LDA predicts that a neutral N vacancy (site 1 of 6) in AlB5N6 in Cm (36-atom cell) has a total magnetic moment per cell of 1 μB and a maximum local spin moment of 0.189 μB. PBEsol gives a neutral Pb vacancy (V_Pb) in galena (lead monosulfide) in #225 (32-atom supercell, S-rich conditions) a ΔE_f of 1.3 eV. PET-MAD-S 1.6+D3(BJ) (machine-learned potential) gives a two-dimensional crystal of ordered Hf₀.₅Ti₀.₅GeTe₄ a ΔE_f of -0.4 eV per atom. HSE06 predicts that a two-dimensional crystal of ordered Hf₀.₅Ti₀.₅Te₂ has a valence band maximum below the vacuum level of 4.8 eV. PBEsol predicts that the Y-Co-Ni compound YCo₄Ni in #65 has an average bond length from Co to its 6 closest atoms of 2.379 Å. HSE06@PBE predicts that a two-dimensional crystal of GaAsP₂Se₆ in #146 (4-layer-thick film) has a theoretical direct band gap of 1.467 eV. AM05 gives the (110) surface of L10 NiFe in #123 (7.0 Å slab) a magnetic moment per atom of 1.7 μ_B/atom. r2SCAN+SOC gives a neutral Sn vacancy (V_Sn) (site 2 of 2) in Si₃GeSn₂ in #156 (vs. pure elements, 24 atoms/cell) (remark: doubtful: it includes the strain energy of another functional's geometry) a ΔE_f of 0.0 eV. r2SCAN+rVV10 gives a two-dimensional crystal of ordered GaSe₀.₅S₀.₅ in #160 (1-layer slab) (remark: doubtful) a conduction band minimum below the vacuum level of 3.6 eV. PBE predicts that Ti₆BGaSi in #174 (remark: doubtful) has a D(E) averaged from about 0.4 eV below to about 0.4 eV above E_F of 0.916 states/eV per atom. r2SCAN predicts that Fe on the Ru site (Fe_Ru) (site 1 of 7) in Ru-Pt compound Ru₁₁Pt in #25 (x_Fe = 9.09%) has a D(E) averaged from about 0.4 eV below to about 0.4 eV above E_F of 0.868 states/eV per atom, a spin polarization near the Fermi level of 4.32 %, a total magnetic moment per cell of 2.564 μB and a maximum local spin moment of 2.985 μB. PBE gives a neutral Cd vacancy (V_Cd) in CdBeSi₂P₄ in #82 (vs. pure elements, 32 atoms/cell) a ΔE_f of 2.6 eV. PBEsol gives a neutral O vacancy (V_O) (next to 1 Ti) in ordered BaZr₀.₅Ti₀.₅O₃ in #99 (vs. pure elements, 30 atoms/cell) a ΔE_f of 5.6 eV. LDA predicts that Te on the I site (Te_I) (site 4 of 4) in BiI (bismuth(I) iodide) in #2 (1-in-16 replacement) (remark: doubtful) has a total magnetic moment per cell of 0.381 μB and a maximum local spin moment of 0.103 μB. PBE gives TiNbSi₄ (titanium niobium silicide) in #38 (remark: doubtful: it includes the strain energy of another functional's geometry) a ΔE_f of -0.5 eV per atom. r2SCAN predicts that a neutral Sb vacancy in AlSb in F-43m (32-atom cell, Sb-rich) (remark: doubtful: it includes the strain energy of another functional's geometry) has a ΔE_f of 4.5 eV. LDA gives Zn4SiGe3N8 in P1 (remark: doubtful: it includes the strain energy of another functional's geometry) a mixing enthalpy with respect to P21/c ZnGeN₂ and P21/c ZnSiN₂ of 3.766 meV/atom. vdW-DF-C09 predicts that the (010) surface of TaW3 in Cmmm (4.5 Å film) (remark: doubtful: it includes the strain energy of another functional's geometry) has a specific surface energy of 3.6 J m-2. PBEsol gives Ga10SbP7As2 in Pm an average bond length from P to its 4 closest atoms of 2.377 Å and an average bond length from Sb to its 4 closest atoms of 2.550 Å. PBEsol predicts that the (112̄0) surface of ordered Ge₀.₂₅Si₀.₇₅ in #156 (hydrogen-terminated film, 3.9 Å thick) has a conduction band minimum below the vacuum level of 2.7 eV. PBEsol gives a film, in (010) orientation, of CaSb₂ (calcium diantimonide) (roughly 9 Å in thickness, outermost Ca sites occupied by Cd) (remark: doubtful) a D(E) averaged from about 0.2 eV below to about 0.2 eV above E_F of 0.460 states/eV per atom. PBE predicts that V substituting for W in tetragonal WSi2 in I4/mmm (1 in 9) has a D(E) averaged from about 0.4 eV below to about 0.4 eV above E_F of 0.176 states/eV per atom. rev-vdW-DF2 predicts that the (100) surface of ordered Sn₀.₅Si₀.₅O₂ in #31 (9.0 Å slab) (remark: doubtful: it includes the strain energy of another functional's geometry) has a specific surface energy of 1.5 J m-2. LDA predicts that Ga2AlAs3 in P3m1 has a theoretical band-gap energy of 0.5 eV. PBEsol predicts that a sheet of Si3H has a conduction band minimum below the vacuum level of 3.8 eV. PBE+rVV10L predicts that ordered Cd₀.₅Hg₀.₅Te in #156 (remark: doubtful: it includes the strain energy of another functional's geometry) has a ΔE_f of -0.2 eV per atom. LDA+U gives the (100) surface of ordered Hf₀.₅Ti₀.₅O₂ in #119 (3.9 Å slab) a conduction band minimum below the vacuum level of 3.5 eV. HSE06 gives the (110) surface of ordered KBr₀.₅I₀.₅ in #123 (14.8 Å slab) a valence band maximum below the vacuum level of 6.0 eV. MACE-MPA-0+D3(BJ) (machine-learned potential) gives HgZn5S3Se3 in P3m1 a C44 of 21.14 GPa. PET-MAD-S 1.6 (machine-learned potential) predicts that the (112̄0) surface of ordered Ga₀.₆Al₀.₄As₀.₄Sb₀.₆ in #160 (4.3 Å slab) has a specific surface energy of 0.5 J m-2. PBE predicts that double perovskite TaScBa₂O₆ in #225 has a ΔE_f of -3.2 eV per atom. rev-vdW-DF2 gives the (010) surface of ScAl₅N₆ (scandium aluminum nitride) in #12 (13.2 Å slab) a theoretical band-gap energy of 1.0 eV.